{"compound": "MgCu₂SiS₄", "space_group": "Pmn2₁, no. 31", "system": "sodium on the magnesium site, 1 in every 4 substituted", "method": "r2SCAN", "unit-cell parameter a [Å]": 7.619, "lattice constant b [Å]": 6.403, "lattice constant c [Å]": 6.191, "average distance from the dopant site to its 4 nearest neighbors [Å]": 2.634, "change in average atomic volume [%]": 1.322}
{"compound": "NbRhPt₃", "space_group": "Cmcm, no. 63", "method": "PET-OMat-S (machine-learned potential)", "Hill-averaged shear modulus G_H [GPa]": 99.01, "E_VRH [GPa]": 261.5, "Poisson's ratio (Voigt–Reuss–Hill average)": 0.320, "v_L (polycrystal) [km s⁻¹]": 4.748, "transverse sound velocity v_t of the polycrystalline aggregate [km s⁻¹]": 2.441, "Debye temperature (elastic) [K]": 325.6}
{"compound": "Ti₃Sn(100) slab", "space_group": "I4/mmm, no. 139", "system": "slab thickness = 4.0 Å", "method": "HSE06", "remark": "doubtful: it includes the strain energy of another functional's geometry", "surface energy [J/m2]": 1.74}
{"compound": "LN-type ZnTiO₃", "system": "iron on the titanium site, 1 in every 8 substituted", "method": "r²SCAN-L", "total spin moment per cell [μB]": 2, "largest on-site spin moment [μB]": 1.644}
{"compound": "Ir₃Rh₂", "space_group": "I4/mmm, no. 139", "system": "neutral iridium vacancy (next to 4 Ir and 8 Rh), Rh-rich environment, 25 atoms per supercell", "method": "r2SCAN", "formation enthalpy [eV]": 1.52}
{"compound": "MnAl₄", "system": "(110)-oriented slab, ~9 Å slab cut parallel to {210} of the cubic parent structure, with Tl occupying the outermost Al sites", "method": "r2SCAN", "electronic density of states near the Fermi level (within about 0.2 eV) [states/eV per atom]": 0.419, "spin polarization near E_F [%]": -22.39, "largest on-site spin moment [μB]": 2.785}
{"compound": "Pd₄Ge(100) slab", "space_group": "Cmmm, no. 65", "system": "slab thickness = 4.0 Å", "method": "rev-vdW-DF2", "calculated band gap E_g [eV]": 0.00}
{"compound": "TaPt₁₂Al₃", "space_group": "P4/mmm, no. 123", "system": "neutral aluminum vacancy (site 2 of 2), supercell of 32 atoms", "method": "PBEsol", "electronic density of states near the Fermi level (within about 0.4 eV) [states/eV per atom]": 0.551}
{"compound": "TaNiB(001) slab", "space_group": "Cmcm, no. 63", "system": "slab thickness = 6.1 Å", "method": "r2SCAN", "calculated band gap E_g [eV]": 0.00}
{"compound": "Cd₂HgZn₃Te₆", "space_group": "P31m, no. 157", "method": "Stillinger-Weber (force field)", "transverse sound velocity v_t of the polycrystalline aggregate [km s⁻¹]": 1.763, "Debye temperature (elastic) [K]": 187.3}
{"compound": "Sn₅Ge₄Si₃", "space_group": "Cm, no. 8", "system": "thallium on the tin site (next to 1 Ge and 3 Sn), 1 in every 15 substituted", "method": "SG4", "remark": "doubtful: it includes the strain energy of another functional's geometry", "energy of substitution [eV]": 0.68}
{"compound": "Y6CoBr10", "space_group": "P-1", "system": "(001) surface, 8.4 Å film", "method": "GAM", "largest on-site spin moment [μB]": 0.292}